AlTi₄C₂Se [P-6m2]; PBEsol; density of states within about 0.2 eV of the Fermi level: 0.261 states/eV per atom
ZrSi₅N₈ [F-43m]; PBEsol; hole mass (harmonic mean over directions): 1.485 m_e; shear modulus (Hill average): 136.7 GPa; Young's modulus (Hill average): 350.8 GPa; elastic constant C11: 388.7 GPa; elastic constant C12: 209.7 GPa
half-Heusler PbPtHf [F-43m]; PET-OMAD-S (machine-learned potential); longitudinal speed of sound in a polycrystal: 3.692 km/s; transverse speed of sound in a polycrystal: 1.883 km/s; elastic Debye temperature: 224.8 K
AlInNa₂S₄ [I-4]; HSE06; calculated band gap: 3.85 eV
V₂PdS₂Se₄ [C2/m]; rVV10; calculated band gap: 0.00 eV
Cu₂SrGeSb₂ [P-3m1], +2% biaxial strain in the (0001) plane; vdW-DF-C09; density of states within about 0.2 eV of the Fermi level: 0.138 states/eV per atom
InAuNi₂ [F-43m]; PBEsol; density of states within about 0.2 eV of the Fermi level: 0.632 states/eV per atom; mean Fermi velocity: 5.469 10⁵ m/s
Ta₄HfCN₄ [R3m]; r2SCAN; density of states within about 0.2 eV of the Fermi level: 0.329 states/eV per atom
Bi₂GaBa₂ [Cmc2₁]; PET-MAD-S 1.6 (machine-learned potential); shear modulus (Hill average): 9.29 GPa; Young's modulus (Hill average): 24.94 GPa; Poisson's ratio (Hill average): 0.342; longitudinal speed of sound in a polycrystal: 2.481 km/s; transverse speed of sound in a polycrystal: 1.216 km/s; elastic Debye temperature: 118.6 K
IF3 [P-1]; vdW-DF-cx; hole mass (harmonic mean over directions): 1.799 m_e
HgCs₂Se₂ [C2/m]; PBEsol; energy of formation: -0.85 eV per atom
Al₃PtCu₂ [P4/mmm]; mBEEF; density of states within about 0.2 eV of the Fermi level: 0.237 states/eV per atom
RhFe₄Cr [F-43m], +2.25% biaxial strain in the (001) plane, other dimensions held; LDA (remark: doubtful); density of states within about 0.2 eV of the Fermi level: 0.937 states/eV per atom; spin polarisation near the Fermi level: 24.04 %; largest spin moment on one atom: 1.818 μB; magnetocrystalline anisotropy (positive for an easy axis): -0.018 meV/atom; magnetocrystalline anisotropy per volume (positive for an easy axis): -0.257 MJ/m³; orbital moment of the most magnetic element: 0.013 μB
CuBaPS₄ [I-4], +3% biaxial strain in the (001) plane; HSE06; volume: 26.8 Å³ per atom
PbAg₇ [Fm-3m]; PBEsol; bulk modulus: 102 GPa
GeSnSTe [P2/m]; r2SCAN; energy of formation: -0.14 eV per atom
SnPb₄S₄Te [R3m]; r2SCAN+rVV10; calculated band gap: 0.45 eV
K2TeBrCl5 [I4mm]; r2SCAN; calculated smallest direct gap: 2.847 eV
HgCdAu₄Br₈ [Amm2]; ωB97X; calculated band gap: 7.07 eV
La2TiZnAs2O2 [P-4m2], -0.75% uniaxial strain along [100]; PBEsol; volume: 18.5 Å³ per atom
AlGaPAs [P3m1], -1.5% biaxial strain in the (0001) plane; PBEsol; lattice constant a: 3.863 Å; lattice constant c: 6.502 Å; density: 4.004 g/cm³; mean distance to the nearest neighbour: 2.372 Å; shortest distance from Al to its first shell of neighbours: 2.362 Å; longest distance from Al to its first shell of neighbours: 2.463 Å
SnAlV₆ [P3]; PBEsol; density of states within about 0.4 eV of the Fermi level: 1.298 states/eV per atom; highest zone-centre vibration of the computed cell: 378.7 cm⁻¹; energy relative to the Pm-3 order: -16.96 meV/atom
In7N3Sb2As2 [P1]; rMS-RPBEl (remark: doubtful: it includes the strain energy of another functional's geometry); energy of formation: 0.16 eV per atom
Mn₃NbHfGe₄ [Fmm2]; MACE-MPA-0 (machine-learned potential); shear modulus (Hill average): 71.89 GPa; Young's modulus (Hill average): 180.9 GPa; Poisson's ratio (Hill average): 0.258; longitudinal speed of sound in a polycrystal: 4.969 km/s; transverse speed of sound in a polycrystal: 2.837 km/s; elastic Debye temperature: 380.5 K